Calculated properties

HSE06 predicts that CrI2 (chromium iodide) in No. 4 (+1.5% (010) biaxial strain) has a net magnetic moment μ of 0.00 Bohr magnetons per atom. LDA gives Y4AsO4Cl in No. 10 (ε = +1% along [010], all other strain components zero) a me* of 0.64 mₑ. HSE06@PBE predicts that NbOCl3 in P42/mnm (at 3 GPa) has a calculated minimum direct band gap of 4.049 eV. PBE predicts that SrCaTi2O6 (strontium calcium titanium oxide) in No. 123 has a formation energy of -3.12 eV atom⁻¹. PET-OMAD-S (machine-learned potential) gives wurtzite SiGe in No. 186 (-1.2% (11-20) biaxial strain) an E(ε) − E(0) of 2.936 meV per atom and an average of the two in-plane principal stresses (tension taken as positive) of -1.901 GPa. PBE predicts that PbCdTe2 (lead cadmium telluride) in No. 12 (-1.5% (001) biaxial strain) has a longest Cd–X distance (X = first-shell neighbor) of 3.163 Å and a lattice strain perpendicular to the (001) planes of 1.386 %. PBEsol gives La8O8STe3 in No. 123 (remark: doubtful) a harmonic mean of the directional hole effective masses of 0.549 mₑ. PBEsol gives AlBAs2 in No. 160 a lowest optical phonon frequency at Γ (imaginary shown as negative) of 85.49 cm^-1. LDA predicts that Ge2N2O in No. 36 (-1.2% (100) biaxial strain) has a harmonic mean of the directional hole effective masses of 1.835 mₑ. LDA predicts that TiMoS2Se2 in No. 156 has a volume of 18.7 Å3/atom. PBEsol predicts that cubic BiAlO3 has a volume of 10.6 Å3/atom. WC predicts that SiIn in No. 119 has a formation energy of 0.37 eV atom⁻¹.